Calculated properties

F⁻-induced rupture of the Si–Si bond in the model silicon cluster SiF3-SiH3 in water with NH4⁺ present (3 additional explicit water molecules, 1 M preassociated etchant, associative pathway) was studied in ωB97M-V/SMD//B3LYP-D4 (remark: this method missed its lab check), where its fourth transition-state electronic energy relative to separated reactants (2×H transfer) equals -13.5 kJ mol⁻¹ and its E_el(product complex) − E_el(separated reactants) equals -189.3 kJ mol⁻¹. Si–N bond cleavage by water, assisted by acetic acid, in the aqueous phase for the silicon nitride cluster Si(NH2)3–N(SiH3)2 (associative pathway, 3 additional explicit waters, etchant concentration 1 mol/L) was studied in ωB97M-V/SMD//B3LYP-D4 (remark: this method missed its lab check), where its electronic energy ΔE of transition state 4 (Si–N bond rupture) referenced to the free reactants equals -56.1 kJ mol⁻¹ and its E_el(product complex) − E_el(separated reactants) equals -157.5 kJ mol⁻¹. Si nitride Si-N scission by HF (SiF3-N(SiH3)2 cluster, aqueous phase) (associative path, 1 extra explicit water, 1 M etchant) was studied in ωB97M-V/SMD//B3LYP-D4 (remark: this method missed its lab check; no saddle was found, so a constrained structure stands in for it), where its electronic energy ΔE of transition state 4 (Si–N bond rupture) referenced to the free reactants equals -52.5 kJ mol⁻¹.